DFT results

Q: What does HSEsol give for WPt6Cu (space group P4/mmm, No. 123)?
A: The electronic density of states near the Fermi level (within about 0.4 eV) is 0.451 states/eV per atom.

Task: estimate the rVV10 result for a Sc-for-Ta substitution (Sc_Ta) (next to 3 S and 3 Se) in Hf2Ta2SSe7 (space group P3m1, No. 156) (1 in 6).
Answer: electronic density of states near the Fermi level (within about 0.4 eV) 0.353 states/eV per atom

Task: estimate the GGA-PBEsol result for a neutral Ni vacancy (V_Ni) in Ni3Ge (space group P63/mmc, No. 194) (24-atom cell).
Answer: electronic density of states near the Fermi level (within about 0.4 eV) 0.842 states/eV per atom

Q: What does HSE06 give for L12 FePd3 (space group Pm-3m)?
A: The electronic density of states near the Fermi level (within about 0.4 eV) is 0.388 states/eV per atom, the spin polarisation of the electronic states near the Fermi level is -29.00 % and the maximum site-projected spin moment is 3.821 μB.
In experiments on it, the ordered moment is 2.86 μB (for Fe, ordered alloy, neutron diffraction).